{"formula": "hexagonal cadmium telluride", "case": "+2.4% shear deformation between [11-20] and [1-100]", "xc": "mTASK", "harmonic mean of the directional hole effective masses [m_e]": 0.342, "experiment": "unstrained CdTe (zincblende, F-43m): hole mass 0.66 m_e"}
{"formula": "BaSrLaBiO6", "sg": "Cm", "xc": "vdW-DF-C09", "harmonic mean of the directional hole effective masses [m_e]": 1.756}